{"compound": "AlAsHfTe2Zr", "space_group": "Pmm2", "system": "(1+1) SL", "method": "PBE", "formation energy from the elements [eV atom⁻¹]": -0.78}
{"compound": "MoWSe2Te2", "space_group": "P-6m2", "system": "1 + 1 superlattice", "method": "PBE+D3(BJ)", "formation energy from the elements [eV atom⁻¹]": -0.35}
{"compound": "MnP-type GePd", "space_group": "Pnma", "method": "r2SCAN", "remark": "doubtful: it includes the strain energy of another functional's geometry", "formation energy from the elements [eV atom⁻¹]": -0.42}
{"compound": "Al2In2N6ScY", "space_group": "P3m1", "system": "(2+2) SL", "method": "SevenNet-0 (machine-learned potential)", "formation energy from the elements [eV atom⁻¹]": -0.80}
{"compound": "HfSTe", "system": "2D slab", "method": "PET-MAD-S 1.6 (machine-learned potential)", "remark": "doubtful: it includes the strain energy of another functional's geometry", "formation energy from the elements [eV atom⁻¹]": -1.16}
{"compound": "As2PPd4SbSr2", "space_group": "P4mm", "system": "(1+1) SL", "method": "MACE-MPA-0 (machine-learned potential)", "formation energy from the elements [eV atom⁻¹]": -0.77}
{"compound": "Al2GaInO6", "space_group": "Cm", "system": "(1+1) SL", "method": "SevenNet-0 (machine-learned potential)", "formation energy from the elements [eV atom⁻¹]": -2.35}
{"compound": "Au6MgSc", "space_group": "P-3m1", "system": "(2+2) SL", "method": "MACE-MPA-0 (machine-learned potential)", "formation energy from the elements [eV atom⁻¹]": -0.49}
{"compound": "S2SnTe2Zr", "space_group": "P3m1", "method": "LDA", "formation energy from the elements [eV atom⁻¹]": -0.78}
{"compound": "HgMg2PbSe4", "space_group": "P3m1", "system": "(2+2) SL", "method": "r2SCAN", "formation energy from the elements [eV atom⁻¹]": -0.88}
{"compound": "AlAsGaSb", "space_group": "Pm", "system": "(1+1) SL", "method": "LDA", "formation energy from the elements [eV atom⁻¹]": -0.22}
{"compound": "Li2HfTa", "space_group": "Pmm2", "method": "MS2", "remark": "doubtful: it includes the strain energy of another functional's geometry", "formation energy from the elements [eV atom⁻¹]": 0.40}